DFT results

Within r2SCAN, CoW [Pm3̄m] (remark: not the ground state; doubtful) is found to have a mean atomic volume of 13.5 Å³/atom.